H2 Mg2 O3 (P$\bar{3}$m1), substitutional F impurity at the O site (6-fold site), 1-in-12 replacement; PBEsol+D3(BJ) (remark: doubtful); net spin moment of the cell 0.124 μB; largest spin moment on one atom 0.002 μB
dichromium trisulfide (R$\bar{3}$), neutral Cr-site vacancy (site 2 of 3), periodic cell with 30 atoms; DFT-LDA (remark: doubtful: the moment doesn't fit the electron count, so bands are partly filled on this k-mesh); net spin moment of the cell 1.649 μB; largest spin moment on one atom 2.000 μB
As2 Ga1 K2 Na1 (C2/c), substitutional Ti impurity at the Ga site, 1-in-4 replacement; DFT (PBEsol) (remark: doubtful: the moment doesn't fit the electron count, so bands are partly filled on this k-mesh); net spin moment of the cell 0.886 μB; largest spin moment on one atom 0.368 μB
willemite-II trisilicon tetranitride, substitutional Ga impurity at the Si site, 1-in-12 replacement; DFT (PBE); net spin moment of the cell 0.999 μB; largest spin moment on one atom 0.071 μB
In2Al3AsSb4 (Cm), neutral Sb-on-Al antisite (site 2 of 3), 30-atom cell; DFT (PBE) (remark: doubtful); net spin moment of the cell 0.220 μB; largest spin moment on one atom 0.017 μB
Al2 C1 S1 (R3m), substitutional P impurity at the C site, 1-in-16 replacement; hybrid DFT (HSE06) (remark: doubtful); net spin moment of the cell 1 μB
thortveitite-type indium pyrosilicate, substitutional N impurity at the O site (site 2 of 3), with 14.3% nitrogen; DFT (PBEsol); net spin moment of the cell 1 μB; largest spin moment on one atom 0.496 μB
InGaAl4N6 (Cm), neutral H interstitial, 36-atom cell; revTPSS (remark: doubtful: the k-mesh, or the interpolation on it, may be too coarse); net spin moment of the cell 0.926 μB
Al1 Ga1 O6 Sc2 (Cm), substitutional Mg impurity at the Sc site (4-fold site), with 25% magnesium; DFT (r2SCAN); net spin moment of the cell 1 μB; largest spin moment on one atom 0.624 μB
Ga2AlAs3 (P3m1), neutral As vacancy (next to 1 Al and 3 Ga), 24-atom cell; SCAN (remark: doubtful); net spin moment of the cell 0.301 μB; largest spin moment on one atom 0.028 μB
In2Ga2SSe3 (P3m1), Cd substituting for Ga (site 2 of 2), 1 in 8; DFT-LDA (remark: doubtful: the moment doesn't fit the electron count, so bands are partly filled on this k-mesh); net spin moment of the cell 0.509 μB; largest spin moment on one atom 0.045 μB
Hf1 O8 Ti3 (C222), substitutional Cl impurity at the O site (site 2 of 3), 1-in-24 replacement; DFT (r2SCAN) (remark: doubtful); net spin moment of the cell 0.481 μB; largest spin moment on one atom 0.103 μB
O3-type sodium thiochromite, substitutional Br impurity at the S site, 1-in-14 replacement; DFT (r2SCAN); net spin moment of the cell 22 μB; largest spin moment on one atom 2.998 μB
Al1 N2 Sc1 (Pna2$_1$), neutral N-site vacancy (site 2 of 2), periodic cell with 32 atoms; DFT (PBEsol); net spin moment of the cell 1 μB; largest spin moment on one atom 0.080 μB
In2AlSb3 (P3m1), neutral In vacancy (site 1 of 4), 36-atom cell; DFT (PBE) (remark: doubtful: the moment doesn't fit the electron count, so bands are partly filled on this k-mesh); net spin moment of the cell 0.550 μB; largest spin moment on one atom 0.044 μB
Ba2 La1 O6 Ta1 (R$\bar{3}$), substitutional N impurity at the O site, with 16.7% nitrogen; RPBE; net spin moment of the cell 1 μB; largest spin moment on one atom 0.811 μB
Zn2SnGeO6 (R3), neutral Sn vacancy, 40-atom cell; DFT-LDA; net spin moment of the cell 0.000 μB; largest spin moment on one atom 0.000 μB
zirconium titanate (I$\bar{4}$m2), substitutional Sb impurity at the Ti site, 1-in-5 replacement; DFT (PBEsol); net spin moment of the cell 1 μB; largest spin moment on one atom 0.196 μB
wolframite indium orthotantalate (P2/c), neutral Ta-site vacancy, periodic cell with 24 atoms; rSCAN; net spin moment of the cell 5 μB; largest spin moment on one atom 0.586 μB
Ge5 N8 Si1 (Pm), neutral Ge-site vacancy (site 4 of 5), periodic cell with 28 atoms; rSCAN; net spin moment of the cell 3.999 μB; largest spin moment on one atom 0.785 μB
Ge1 O8 Si3 (C2), substitutional B impurity at the Si site (site 2 of 2), 1-in-6 replacement; DFT (PBEsol); net spin moment of the cell 1 μB; largest spin moment on one atom 0.200 μB
orthorhombic MgSiN2 (Pna21), Au substituting for Mg, 1 in 8; vdW-DF-C09 (remark: doubtful); net spin moment of the cell 0.156 μB; largest spin moment on one atom 0.047 μB
Mg4 O8 Si1 Sn1 (F$\bar{4}$3m), neutral Mg-site vacancy, periodic cell with 28 atoms; DFT (PBE); net spin moment of the cell 2 μB; largest spin moment on one atom 0.303 μB
Cr2 Mn1 O4 (I4$_1$/amd), substitutional Al impurity at the Mn site, 1-in-4 replacement; DFT-LDA (remark: doubtful: the moment doesn't fit the electron count, so bands are partly filled on this k-mesh); net spin moment of the cell 8.569 μB; largest spin moment on one atom 4.546 μB
cubic BZO, substitutional Fe impurity at the Zr site, 1-in-8 replacement; DFT (PBE); net spin moment of the cell 4 μB; largest spin moment on one atom 3.237 μB
O6 Pb1 Sr1 Ti2 (I4mm), substitutional Ag impurity at the Pb site, 1-in-4 replacement; DFT (PBE) (remark: doubtful); net spin moment of the cell 0.416 μB; largest spin moment on one atom 0.061 μB
TiO2 (Pnma), Cl substituting for O (2-fold site), 1 in 16; DFT (PBEsol) (remark: doubtful); net spin moment of the cell 0.181 μB; largest spin moment on one atom 0.045 μB
YSc3AlN5 (Cm), neutral N interstitial, 50-atom cell; r²SCAN+rVV10; net spin moment of the cell 1 μB; largest spin moment on one atom 0.143 μB
niobium iron antimonide half-Heusler, neutral Fe-site vacancy, periodic cell with 24 atoms; DFT (PBE) (remark: doubtful: the moment doesn't fit the electron count, so bands are partly filled on this k-mesh); net spin moment of the cell 1.778 μB; largest spin moment on one atom 0.162 μB
calcite-type cobalt(II) carbonate, neutral C self-interstitial, periodic cell with 40 atoms; vdW-DF-C09 (remark: doubtful: the moment doesn't fit the electron count, so bands are partly filled on this k-mesh); net spin moment of the cell 1.87 μB; largest spin moment on one atom 2.543 μB
lithia (R$\bar{3}$m), substitutional Zn impurity at the Li site, +1.6% (111) epitaxial strain, dopant fraction 1/16; r²SCAN+D3(BJ); net spin moment of the cell 0.969 μB; largest spin moment on one atom 0.189 μB
C5 Si4 Sn1 (R3m), neutral C-site vacancy (site 4 of 5), periodic cell with 40 atoms; r²SCAN0 (remark: doubtful); net spin moment of the cell 0.500 μB; largest spin moment on one atom 0.128 μB